Simulation summary

hexagonal CoTiSi (P$\bar{6}$2m), (10$\bar{1}$0) surface plane, 5.2 Å film by PBEsol => work function 3.81 eV